Simulation summary

Formula  System  Functional  Remark  min. d(C–Ru), adsorbate C to surface Ru [Å]
RuCpEt(CO)2 adsorbed on bare Ru(0001)  coverage 0.99 × 10¹⁴ cm⁻², molecular state  vdW-DF2  at best metastable, as a reacted form is lower in r2SCAN+rVV10  2.03